DFT results

According to r2SCAN meta-GGA, a neutral Se vacancy in AgZn2AlSe4 (I-4) (Se-rich) has an energy of formation of 2.99 eV. At the r2SCAN+rVV10 level, a neutral magnesium-site vacancy (VMg) in ordered MgSe0.5S0.5 (R-3m) (Mg-rich regime) shows an energy of formation of 4.93 eV. At the r2SCAN meta-GGA level, a neutral oxygen-site vacancy (VO) in Sr10O(PO4)6 (P3) (O-rich regime) shows an energy of formation of 4.74 eV. At the r2SCAN+rVV10 level, a neutral Se vacancy in tetradymite-type Sb2Te2Se (R-3m) (Se-rich) shows an energy of formation of 2.07 eV. At the r2SCAN meta-GGA level, a neutral nitrogen-site vacancy (v(N)) in CeVN2 (Pmmn) (N-rich regime) shows an energy of formation of 2.49 eV. At the r2SCAN meta-GGA level, a neutral bismuth-site vacancy (VBi) in SrCaYBiO6 (P2_1) (Bi-rich regime) shows an energy of formation of 9.50 eV. At the r2SCAN+U level, a neutral O vacancy in MgCoP2O7 (C2) (O-rich) shows an energy of formation of 4.11 eV. According to r2SCAN+rVV10, a neutral Ag vacancy in AgZn2InTe4 (I-42m) (Ag-rich) has an energy of formation of 0.59 eV. At the r2SCAN+rVV10 level, a neutral Ca vacancy in Ca6HfO8 (Fm-3m) (Ca-rich) shows an energy of formation of 9.71 eV. According to r2SCAN meta-GGA, a neutral boron-site vacancy (VB) in PbGaO(BO3) (Pnma) (B-rich regime) has an energy of formation of 9.36 eV. At the r2SCAN meta-GGA level, a neutral niobium-site vacancy (VNb) in ordered Ta0.5Nb0.5O2 (I4_1/a) (Nb-rich regime) shows an energy of formation of 1.11 eV. At the r2SCAN meta-GGA level, a neutral O vacancy in Ba3Ru2O7 (I4/mmm) (O-rich) shows an energy of formation of 3.82 eV. At the r2SCAN meta-GGA level, a neutral yttrium-site vacancy (VY) in Y4IrSi3 (Pmm2) (Y-rich regime) shows an energy of formation of 3.31 eV. According to r2SCAN+rVV10, a neutral silver-site vacancy (VAg) in Ag2PbHgTeSe3 (Cm) (Ag-rich regime) has an energy of formation of 0.56 eV. According to r2SCAN meta-GGA, a neutral copper-site vacancy (VCu) in CuGaTeSe (Cc) (Cu-rich regime) has an energy of formation of 0.16 eV. According to r2SCAN meta-GGA, a neutral nitrogen-site vacancy (VN) in Ti2SiN (P6_3/mmc) (N-rich regime) has an energy of formation of 4.23 eV.